{"formula": "La₃AlO", "sg": "No. 221", "xc": "r2SCAN+rVV10, Reuss's bound at 300 K", "bulk modulus in the Reuss approximation at 300 K using r²SCAN with van der Waals corrections [GPa]": 69.8}
{"formula": "CuGeAsTe", "sg": "No. 29", "xc": "r2SCAN+rVV10, Reuss's bound at 300 K", "bulk modulus in the Reuss approximation at 300 K using r²SCAN with van der Waals corrections [GPa]": 62.8}
{"formula": "rock-salt scandium bismuthide", "xc": "r2SCAN+rVV10, Reuss's bound at 300 K", "bulk modulus in the Reuss approximation at 300 K using r²SCAN with van der Waals corrections [GPa]": 63.0}